First-principles data

AgSO$_{3}$F (space group P2$_{1}$), F$_{i}$ by r2SCAN with HSE06 band edges (remark: further charges may be stable) => (0/−1) level relative to the valence band maximum 2.14 eV, (0/−1) level's depth below the conduction band minimum 2.25 eV
CaRh$_{2}$Si$_{2}$ (space group I4/mmm), (001) face, outermost layer a half layer of Ca, subsurface Si by r²SCAN => outward displacement of the outermost Ca atoms relative to the slab centre -0.24 Å
ordered Sn$_{0.75}$Ge$_{0.25}$Te (space group R3m), (11$\bar{2}$0) face, outermost layer a half layer of Sn$_{2}$Te$_{2}$, subsurface SnGeTe$_{2}$ by r2SCAN+rVV10 => specific surface energy 0.39 J/m^2
TiO2, B migration by the interstitial mechanism, rutile, charge +3 by HSE (remark: this method missed its lab check) => migration energy along the [0 0 1] direction 0.72 eV
Ta$_{2}$PdSe$_{5}$ (space group Cmcm) by r2SCAN+rVV10 => density of states at the Fermi energy including spin-orbit interaction 0.12 per eV per atom
Mn$_{2}$O(BO$_{3}$) (space group P2$_{1}$/c), (10$\bar{1}$) face, outermost layer O (out of Mn$_{2}$O$_{3}$B), subsurface Mn$_{2}$O$_{2}$B (out of Mn$_{2}$O$_{3}$B) and O, from the bulk band edges by HSE => IP 5.64 eV
T-YTaO$_{4}$ (space group I4$_{1}$/a), Vac$_{Y}$ by HSE (remark: further charges may be stable) => (+3/+1) level relative to the valence band maximum 0.83 eV, (+3/+1) level's depth below the conduction band minimum 5.22 eV, (+1/0) level relative to the valence band maximum 1.01 eV, (+1/0) level's depth below the conduction band minimum 5.05 eV, (0/−1) level relative to the valence band maximum 1.19 eV, (0/−1) level's depth below the conduction band minimum 4.87 eV
K2Na(CO3)(HCO3)·2H2O (space group Pnma), (011) surface, ending in OH over H, from the bulk band edges by r2SCAN+rVV10 => IP 5.03 eV
NaZnPO$_{4}$ (space group P2$_{1}$/c), Vac$_{Na}$ by HSE (remark: further charges may be stable) => (0/−1) level relative to the valence band maximum 0.67 eV, (0/−1) level's depth below the conduction band minimum 5.20 eV
ordered CdSn$_{0.5}$Si$_{0.5}$P$_{2}$ (space group I$\bar{4}$), Sb$_{Sn}$ by DD-RSH-CAM => (+1/0) level relative to the valence band maximum 1.63 eV, (+1/0) level's depth below the conduction band minimum 0.34 eV, (0/−1) level relative to the valence band maximum 1.81 eV, (0/−1) level's depth below the conduction band minimum 0.17 eV
TeSe$_{2}$ (space group R$\bar{3}$m), (0001) face, outermost layer Se, subsurface Te by r2SCAN+rVV10 => calculated surface band gap 0.22 eV
VRuAs (space group F$\bar{4}$3m), (311) face, outermost layer Ru, subsurface As and, on the other side, outermost layer V, subsurface As by r²SCAN => surface energy γ̄ (mean of top and bottom surfaces) 1.90 J/m^2, average isotropic surface stress (positive = tensile) 1.4 N/m
SmMoO$_{4}$Cl (space group C2/m), Vac$_{Sm}^{×}$, Sm-rich by r²SCAN => formation energy E$_{f}$ 13.47 eV
V$_{3}$CrMn$_{4}$ (space group P4/mmm), (100) face, outermost layer V$_{3}$Cr, subsurface 4 Mn by r²SCAN => work function Φ 3.45 eV
HgCd$_{2}$S$_{3}$ (space group Cmc2$_{1}$), (010) face, outermost layer HgCd$_{2}$S$_{3}$, subsurface HgCd$_{2}$S$_{3}$, from the bulk band edges by HSE => electron affinity 4.91 eV
Sr$_{2}$DyNbO$_{6}$ (space group P2$_{1}$/c), vanadium on the niobium site by r2SCAN with HSE06 band edges (remark: further charges may be stable) => E$_{ZPL}$ (hole capture, initial charge -1) 3.18 eV, structural relaxation energy after a defect of charge -1 captures a hole 0.82 eV, mean phonon energy of the q → q + 1 hole-capture transition with q = -1 77 meV, lower-bound Huang-Rhys factor for capture of a hole by the defect with charge -1 10.7, ΔE$_{b}$ (classical, nonradiative hole capture, q = -1) 1.69 eV, emission peak energy for radiative hole capture in charge state -1 2.36 eV